{"compound": "triclinic SnGe2C3Si2", "space_group": "#1", "method": "OFR2", "average volume per atom [Å³ per atom]": 14.3}
{"compound": "tetragonal PtCo2RuAl4", "space_group": "#139", "method": "r2SCAN", "average volume per atom [Å³ per atom]": 12.6}
{"compound": "orthorhombic TlIn4I5", "space_group": "#71", "method": "PBEsol", "average volume per atom [Å³ per atom]": 39.6}
{"compound": "PbHg4Se5", "space_group": "Imm2", "method": "PET-MAD-S 1.6 (machine-learned potential)", "average volume per atom [Å³ per atom]": 31.5}